| Compound | Space group | Case | Method | Remark | Result |
|---|---|---|---|---|---|
| low-density a-SiO₂ | - | reaction Si-O + NH3 → Si-NH2 + H-O of one molecule with one Si-O bond, for one representative 1.63 Å Si–O bond, attacked Si coordinated by 4 O, leaving O by 2 Si, Si–O–Si angle 127° | r2SCAN+rVV10 | the glass is a bond-switching model; other bonds change too | ΔE_ZPE (free gas + empty glass → pre-reactive complex) 0.14 eV |
| wurtzite beryllia | P6₃mc | Cr interstitial migration, path: the lowest for long-range travel within one plane, charge +3 | r2SCAN | a rival form or path lies close; the supercell may bias an open shell's anisotropy; not checked against measurements | strain derivative of the migration barrier for biaxial strain in the (001) plane (tensile positive) 26 meV/%; lowest (signed) strain coefficient of the migration energy among orientations, under uniaxial tension along [100] -28 meV/%; max. dE_m/dε over orientations (uniaxial stress ∥ [100], tensile ε > 0) 32 meV/% |